DFT results

crystal; symmetry; case; experiment; functional; remark; result
Au3V2; P4/nmm, #129; indium-on-gold substitution (site 2 of 3), 1-in-24 replacement; -; PBEsol; "not the ground state; doubtful: the cells may be in different spin or electronic states, so their differences needn't come from the stated change"; "a-axis lattice constant 3.292 Å; lattice constant c 14.50 Å; mean distance between the dopant and its 14 nearest neighbours 2.972 Å; volumetric strain based on volume per atom 0.996 %"
Ag2Au3 (110); P4/m, #83; 4.5 Å thick layer; -; PET-OMAD-S (machine-learned potential); -; specific surface energy 1.27 J/m2
Al2SbBi; I-42d; (110) surface, 17.7 Å film; -; TASK; -; computed bandgap energy 1.23 eV
HfCoAl; P31m; neutral Hf-on-Al antisite, 27-atom cell; -; HSE03; -; electronic DOS in a window of about ±0.4 eV centered on the Fermi energy 0.519 states/eV per atom
FeSi2; Cmce; Pd substituting for Si (site 2 of 2), 1 in 16; -; BEEF-vdW; doubtful: it includes the strain energy of another functional's geometry; substitution energy E_sub 2.02 eV
Al8Cu3Ag2; Cmmm, #65; -; -; AM05; -; electronic DOS in a window of about ±0.4 eV centered on the Fermi energy 0.255 states/eV per atom
Al6NiRh3Co2; Immm, #71; -; -; PBEsol; -; ΔE_mix vs. Immm Rh5NiAl6 and Immm Co5NiAl6 21.57 meV atom⁻¹
orthorhombic Cu2GeSe3; -; chlorine-on-selenium substitution (next to 3 Cu and 1 Ge), 1-in-15 replacement; -; PBEsol; doubtful: it relaxed to a cell whose proportions differ from the given one's by over 8%; substitution energy E_sub 0.08 eV
Ru6CoAg; P4/mmm; -; -; HSE12s; -; electronic DOS in a window of about ±0.4 eV centered on the Fermi energy 0.839 states/eV per atom
LaPtAuAl5; Imm2; -; -; r2SCAN; -; electronic DOS in a window of about ±0.4 eV centered on the Fermi energy 0.282 states/eV per atom
Bi2SSe2; R3m, #160; 2D sheet, 3-layer slab; -; optB86b-vdW; doubtful; CBM depth below vacuum 6.12 eV
IrPt8; I4/mmm; (110) surface, 17.6 Å film; -; HISS; -; work function φ 5.81 eV
ZnAg2SiO4; Pc, #7; -; -; HSE06; -; computed bandgap energy 2.24 eV
Ca5SbP2; I4/mcm, #140; neutral calcium self-interstitial, relative to the pure elements, supercell of 32 atoms; -; vdW-DF3-opt2; doubtful: it includes the strain energy of another functional's geometry; energy of formation 2.09 eV
FrAsH (010); C2/m, #12; 5.7 Å thick layer; -; HSEsol; -; computed minimum direct band gap 1.162 eV
SiAsS; P-1, #2; -; -; MACE-MPA-0+D3(BJ) (machine-learned potential); -; "Voigt–Reuss–Hill shear modulus 10.60 GPa; VRH Young's modulus 26.83 GPa; isotropic Poisson ratio (VRH) 0.266"
ScIn3GaN5; R3m; (11-20) surface, 5.2 Å film; -; HSE06; -; CBM depth below vacuum 3.73 eV
BeCN2 (100); I-4m2, #119; 11.8 Å thick layer; -; HISS; -; CBM depth below vacuum 1.41 eV
ordered ZnS0.25Se0.75; Amm2, #38; boron-on-zinc substitution (next to 4 Se), 1-in-16 replacement; -; LDA; -; "computed largest energy gap near the Fermi level 1.200 eV; computed E_gap (HOMO-LUMO) 0.000 eV"
Pd2Co3Fe5 (101); P4/mmm, #123; 5.4 Å thick layer; -; PBEsol+DMFT; -; "largest paramagnetic-state d-shell local moment at long times 2.814 μB; largest unscreened (instantaneous) d-shell local moment 2.940 μB"
NaRuPb2O6; P21/c; (001) surface, 16.1 Å film; -; r2SCAN; -; "electronic DOS in a window of about ±0.2 eV centered on the Fermi energy 0.146 states/eV per atom; near-E_F spin polarization -14.90 %; maximum atom-resolved spin moment 1.212 μB"
AlPd2La5; Fmmm, #69; zinc-on-aluminum substitution, 1-in-4 replacement; -; r2SCAN; -; electronic DOS in a window of about ±0.4 eV centered on the Fermi energy 1.071 states/eV per atom
ZnCuPt2Sc4; C2/m, #12; -; -; HSE06; -; computed bandgap energy 0.00 eV
ZnMn2O6 (11-20); P-31m, #162; 9.6 Å thick layer; -; PBEsol; -; specific surface energy 0.86 J/m2
Cu3K3P2; R-3m, #166; neutral copper-site vacancy, supercell of 32 atoms; -; r2SCAN; -; greatest distance moved by any host atom 0.193 Å
AuLa2Sb4; P-4m2, #115; neutral antimony-on-gold antisite defect, supercell of 28 atoms; -; MS0; -; electronic DOS in a window of about ±0.4 eV centered on the Fermi energy 0.393 states/eV per atom
TiNb2Ga4; I4/mmm; -; -; MACE-MPA-0 (machine-learned potential); without LO-TO splitting; highest Γ-point phonon frequency 212 1/cm
Fe3Co2Pt4Ni; Pmm2; (110) surface, 6.4 Å film; -; r2SCAN; -; computed bandgap energy 0.00 eV
γ-TeO2 (100); -; 8.6 Å thick layer; bulk TeO2 (α, P41212): optical gap = 3.75 eV; PBEsol; -; computed bandgap energy 2.55 eV
Y3RhPd2InSn2; Amm2; (110) surface, 5.3 Å film; -; r2SCAN+SOC; -; electronic DOS in a window of about ±0.2 eV centered on the Fermi energy 0.701 states/eV per atom
Al2Cu4Ni (11-20); R3m, #160; 4.0 Å thick layer; -; r2SCAN; -; electronic DOS in a window of about ±0.2 eV centered on the Fermi energy 0.662 states/eV per atom
ReNbS4; P-1, #2; 2D sheet, 1 layer thick; -; LDA; -; electronic DOS in a window of about ±0.2 eV centered on the Fermi energy 0.339 states/eV per atom